{"compound": "CuInSiSe4", "space_group": "I-4, tetragonal", "method": "r2SCAN", "calculated largest spacing between adjacent energy levels near the Fermi level [eV]": 1.415, "calculated energy of the lowest unoccupied state relative to the highest occupied state [eV]": 1.415}
{"compound": "MgCd4O5", "system": "(001) film, about 9 Å thick, with Ca for the outermost Cd", "method": "HSE12s", "EA [eV]": 1.73}
{"compound": "HfSeTe", "space_group": "Cm", "system": "sheet, 2 layers", "method": "vdW-DF-cx", "average DOS within approximately ±0.2 eV of the Fermi level [states/eV per atom]": 0.143}
{"compound": "Ge2Si9C", "space_group": "Cm, monoclinic", "system": "neutral Ge_i center, 36 atoms/cell", "method": "PBEsol", "calculated energy of the lowest unoccupied state relative to the highest occupied state [eV]": 0.000}
{"compound": "Au4Ag7", "space_group": "P-6m2, hexagonal", "system": "Pt_Au center (11-fold site), 1 in every 16 substituted", "method": "r2SCAN", "lattice parameter along the a axis [Å]": 9.119, "lattice constant c [Å]": 2.809, "doped-site bond distance d_avg, averaged over the 11 nearest neighbours [Å]": 2.825, "per-atom volume change ΔV/V0 [%]": -0.321}
{"compound": "YbFe2Ge2", "space_group": "I4/mmm, tetragonal", "system": "Zn_Ge center, 1 in every 10 substituted", "method": "SOGGA", "remark": "4f moments left out", "average DOS within approximately ±0.4 eV of the Fermi level [states/eV per atom]": 0.732, "degree of spin polarisation around EF [%]": -42.53, "total magnetization of the cell [Bohr magnetons]": 15.11, "largest local spin magnetic moment μ_spin [Bohr magnetons]": 1.799}
{"compound": "Sr2PdPt3Sb4", "space_group": "P-4m2, tetragonal", "system": "neutral Pd_Sb center (site 3 of 3), 30 atoms/cell", "method": "r2SCAN", "average displacement of first-nearest-neighbor atoms away from the defect site [Å]": 0.225, "maximum host-atom displacement [Å]": 0.336}
{"compound": "cubic antiperovskite Ca3GeO", "system": "H_O center, 1 in every 7 substituted", "method": "MACE-MPA-0 (machine-learned potential)", "energy of substitution [eV]": 5.93}
{"compound": "K6AsBi", "space_group": "P-6m2", "method": "optB88-vdW", "remark": "doubtful: it includes the strain energy of another functional's geometry", "formation energy per atom [eV per atom]": -0.44}
{"compound": "W2Ir3Co3", "space_group": "P-6m2, hexagonal", "system": "neutral Vac_W center (site 1 of 2), 24 atoms/cell", "method": "PBEsol", "average DOS within approximately ±0.4 eV of the Fermi level [states/eV per atom]": 0.986, "degree of spin polarisation around EF [%]": -1.77, "total magnetization of the cell [Bohr magnetons]": 1.69, "largest local spin magnetic moment μ_spin [Bohr magnetons]": 0.221}
{"compound": "AgIn3Sn2S8", "space_group": "R3m", "system": "Te substituting for S (next to 1 Ag, 2 In and 1 Sn), 1 in 16", "method": "LDA", "average DOS within approximately ±0.4 eV of the Fermi level [states/eV per atom]": 0.117}
{"compound": "RhPd5", "space_group": "Cmmm, orthorhombic", "method": "r2SCAN", "average volume per atom [Å^3/atom]": 14.7}
{"compound": "L21 MnCo2Ge", "system": "Na_Ge center, with 12.5% sodium", "method": "r2SCAN", "average DOS within approximately ±0.4 eV of the Fermi level [states/eV per atom]": 0.485, "degree of spin polarisation around EF [%]": 39.34, "total magnetization of the cell [Bohr magnetons]": 37.58, "largest local spin magnetic moment μ_spin [Bohr magnetons]": 3.244}
{"compound": "TiRu3RhAl3", "space_group": "P4mm, tetragonal", "system": "Mn_Ti center, 1 in every 4 substituted", "method": "r2SCAN", "remark": "doubtful", "energy of substitution [eV]": 1.45}
{"compound": "8H-ZnS", "space_group": "P6_3mc, hexagonal", "system": "Hg_Zn center (site 2 of 4), with 3.12% mercury", "measured": "undoped ZnS (8H, P63mc): band gap = 3.83 eV", "method": "HSE06", "calculated largest spacing between adjacent energy levels near the Fermi level [eV]": 3.042, "calculated energy of the lowest unoccupied state relative to the highest occupied state [eV]": 3.042}
{"compound": "Cu2GeTe3", "space_group": "Cm", "system": "V substituting for Ge, 1 in 5", "method": "PBEsol", "remark": "doubtful: the average over energy may be far from the value at the Fermi level itself, and can even change the other way", "average DOS within approximately ±0.4 eV of the Fermi level [states/eV per atom]": 0.286}